r²SCAN molecular dynamics predicts that the recoil ejection of SiO from the surface of Si0.5Ge0.5(100)-(2×1) with one H on each dimer atom, then O added at 6.5 per nm² (SiO (bridging ligands included) given a 17.73 eV kick normal to and out of the surface, 1 Si-Ge, 2 Si-O and 1 O-Si bonds to the surface, Si lying 2.45 Å below the top atom, 1.22 nm² lateral cell, 0 K, one MD run) has a kinetic energy of SiO along the surface normal at t = 80.94 fs of 1.23 eV, a kinetic energy of SiO along the surface normal at t = 103.4 fs of 1.06 eV and a kinetic energy of SiO along the surface normal at t = 125.9 fs of 1.11 eV.